DFT results

According to rev-vdW-DF2, CH* on Al3Ti(110) (Al-terminated) with 10.7 N per nm² pre-adsorbed (surface cell area 1.4 nm²) (remark: the surface itself rearranges; the layer rearranges into a higher form than its reference, and a lower one may exist) has a minimum bond length from adsorbed-species carbon to surface titanium of 2.02 Å, a minimum bond length from adsorbed-species carbon to surface aluminum of 2.04 Å and a r(C–H) within the adsorbate of 1.11 Å.

According to r2SCAN, Rh on Ga's site in zinc-blende GaAs [F-43m] (net spin 0 μB at charge +2 and 1 μB at charge +1) (remark: one charge would lose its carrier to a band; from an extrapolated curve; such barriers missed their lab check, and real ones can be far lower) has a classical activation energy for electron capture at charge +2, from the CC diagram of 1.45 eV.

At the PBEsol level, the band of the O-H stretch of weakly hydrogen-bonded OH bonded to Si (the lower in wavenumber of 2 such; one mode per cell) at the reacting site before the step O-H* + Ru(EtCp)(dmpd) → O-Ru(dmpd)* + EtCpH (dmpd = 2,4-dimethylpentadienyl) on (101)-oriented alpha-cristobalite SiO2 with 4.9 Q3 Si-OH surface sites per nm² (cell area 1.6 nm²) (remark: not checked against measurements; rough, from few k-points) shows a total in-plane IR intensity per cell (both components added) of 540 km/mol.

According to HSE06 on r2SCAN geometries, an In atom (neighbours O at 2.12, 2.16, 2.24 and 2.42 Å; nearest metal Zn at 3.14 Å; 2.63 Å from the defect) with the most spin in its sphere at an O vacancy holding one H (charge 0; as H on metal; the missing O was bonded to 1 In, 1 Ga and 1 Zn; nearest metals Ga at 1.7 Å, Zn at 2.2 Å, In at 2.6 Å, Zn at 3.1 Å and Zn at 3.5 Å) in InGaZnO4 in a low-density amorphous state at 5.53 g/cm³ (remark: a learned potential made the glass; this form is never the stable one in HSE06) has a s-like net spin within the atom's PAW radius of 0.232 electrons, a p-projected spin density integrated over the atomic PAW sphere of 0.087 electrons and a d-orbital spin population in the atom's PAW sphere of -0.002 electrons.